Calculated properties

Siᵢ in beta-silicon nitride (q = +1, S = 1/2, approximately S₆ symmetry) was studied in HSE06, where its total net spin on nitrogen atoms equals 0.28 electrons and its total net spin on silicon atoms equals 0.72 electrons.